Within HSE06, MgY2Ni4Si3 (space group P-4m2) (+0.5% biaxial strain in the (110) plane) is found to have an average DOS within approximately ±0.2 eV of the Fermi level of 0.388 states/eV per atom.
MgCd2Sc6Ga3 (space group C2/m) was studied in MACE-MPA-0 (machine-learned potential), where its ΔE_f equals -0.41 eV atom⁻¹.
Within r2SCAN, TlRbLi2TeSe (space group Pm) (+3% biaxial strain in the (001) plane) is found to have a hole conductivity effective mass (directional harmonic mean) of 0.526 mₑ.
Mn7Ge (space group Fm-3m) was studied in PBEsol+SOC, where its calculated E_gap equals 0.00 eV.
TiSn2O6 (space group P-31m) was studied in PBEsol, where its calculated direct band gap equals 2.564 eV.
Y3Tl (space group Pm-3m) (+1.5% biaxial strain in the (111) plane, other dimensions held) was studied in HSE06, where its average DOS within approximately ±0.2 eV of the Fermi level equals 1.389 states/eV per atom, its avg. Fermi velocity v_F equals 2.552 10⁵ m/s, its strain energy E_s equals 3.787 meV atom⁻¹ and its mean in-plane normal stress in the tension-positive convention equals 1.542 GPa.
Within HSE06, Mg2LaAs2 (space group P-3m1) (+4.5% biaxial strain in the (0001) plane, other dimensions held) is found to have a calculated E_gap of 0.00 eV.
Within v2-sregTM, Ca2Pt2GaSn3 (space group Cm) (at 1.5 GPa) is found to have an average DOS within approximately ±0.2 eV of the Fermi level of 0.305 states/eV per atom.
Within LDA, TaNb2W4Mo (space group R-3m) is found to have a calculated E_gap of 0.00 eV.
Ca3Sc3Sn2TaO14 (space group P321) (at 6 GPa) was studied in r2SCAN, where its effective mass of electrons equals 0.59 mₑ.
Na3Ba3As2Bi (space group P-62m) (at 1.5 GPa) was studied in r2SCAN, where its effective mass of electrons equals 0.30 mₑ.
Within r2SCAN+rVV10, In4Al2N3Sb3 (space group P3m1) (at 0.5 GPa) is found to have a lattice parameter along the a axis of 3.290 Å, a unit-cell edge length c of 26.02 Å, a volumetric mass density of 6.268 g/cm³, a mean nearest-neighbour distance of 2.316 Å, a shortest In–X distance (X in the first shell) of 2.087 Å and a maximum distance from In to its first-shell neighbors of 2.260 Å.
Within PBEsol+DMFT, TaNb2SiC4 (space group P3m1) (P3m1 order with 20% unlike pairs) is found to have a largest lasting magnetic moment of any d shell in the paramagnetic regime of 0.102 Bohr magnetons, a largest instantaneous d-shell magnetic moment of 1.627 Bohr magnetons and a quasiparticle mass renormalisation of 1.053.
Within PBEsol, MgC2 (space group P42/mnm) (+1.5% biaxial strain in the (100) plane) is found to have a cell volume per atom of 12.7 Å3/atom.
Ti3WCoAl5 (space group P4mm) was studied in PET-OMat-S (machine-learned potential) (remark: without LO-TO splitting), where its highest-frequency Γ mode without LO–TO splitting equals 350 cm^-1.
Within r2SCAN, Ni3Ag6InSb (space group Cm) (+1% uniaxial strain along [010]) is found to have a maximum distance from Ni to its first-shell neighbors of 3.014 Å.